Calculated properties

- SnAs₄Se₇ (P3̄m1): r²SCAN+rVV10 (remark: has imaginary modes; without LO-TO splitting) top optical phonon 245 cm-1
- GeAsTe₃ (P3̄1m): r²SCAN+rVV10 (remark: without LO-TO splitting) top optical phonon 300 cm-1
- ytterbium nickel silicide YbNiSi₂ (Cmcm): r2SCAN (remark: without LO-TO splitting) top optical phonon 437 cm-1
- half-Heusler NiErSb (F4̄3m): r2SCAN (remark: without LO-TO splitting) top optical phonon 180 cm-1
- silver ditungstate (Ag₂W₂O₇) (P1̄): r2SCAN (remark: without LO-TO splitting) top optical phonon 981 cm-1
- lead bromochloride (PbBrCl) (Pnma): r²SCAN+rVV10 (remark: without LO-TO splitting) top optical phonon 199 cm-1
- niobium tetratelluride (NbTe₄) (P4/mcc): r²SCAN+rVV10 (remark: has imaginary modes; without LO-TO splitting) top optical phonon 223 cm-1
- potassium cobalt formate (KCo(HCO₂)₃) (C2/c): r²SCAN+U (remark: without LO-TO splitting) top optical phonon 2961 cm-1
- lithium thallium neptunium chloride LiTlNpCl₆ (P3̄1c): r²SCAN+rVV10 (remark: without LO-TO splitting) top optical phonon 325 cm-1
- barium iridium oxide Ba₄IrO₆ (R3̄c): r2SCAN (remark: without LO-TO splitting) top optical phonon 536 cm-1
- barium manganese niobium oxide Ba₂MnNbO₆ (I4/mmm): r²SCAN+U (remark: without LO-TO splitting) top optical phonon 780 cm-1
- potassium ferricyanide (K₃Fe(CN)₆), 1M polytype: r2SCAN (remark: without LO-TO splitting) top optical phonon 2182 cm-1
- sodium hexafluoromanganate(III) (Na₃MnF₆) (P2₁/c): r²SCAN+U (remark: without LO-TO splitting) top optical phonon 580 cm-1
- Au₂BaGeSe₂S₂ (C2): r²SCAN+rVV10 (remark: without LO-TO splitting) top optical phonon 361 cm-1
- KYP4O12 (P21): r2SCAN (remark: without LO-TO splitting) top optical phonon 1336 cm-1
- Pb2TiO4 (Pnma): r2SCAN (remark: has imaginary modes; without LO-TO splitting) top optical phonon 734 cm-1
- C₃H₃MnNaO₆ (P2₁3): r²SCAN+U+rVV10 (remark: without LO-TO splitting) top optical phonon 2930 cm-1
- ZnBaOSe (Cmcm): r2SCAN (remark: without LO-TO splitting) top optical phonon 596 cm-1
- aluminum thiophosphate (AlPS₄) (I222): r²SCAN+rVV10 (remark: without LO-TO splitting) top optical phonon 590 cm-1
- Ti3Al (P63/mmc): r2SCAN (remark: without LO-TO splitting) top optical phonon 319 cm-1
- rubidium hydrosulfide (RbSH) (P2₁/m): r²SCAN+rVV10 (remark: without LO-TO splitting) top optical phonon 2647 cm-1
- Mg-Cu compound MgCu₂ (Fd3̄m): r2SCAN (remark: without LO-TO splitting) top optical phonon 308 cm-1
- barium copper zinc oxide Ba₂CuZnO₄ (P4/mmm): r2SCAN (remark: without LO-TO splitting) top optical phonon 772 cm-1
- SrZnFeP₂O₈ (P1̄): r²SCAN+U (remark: without LO-TO splitting) top optical phonon 1159 cm-1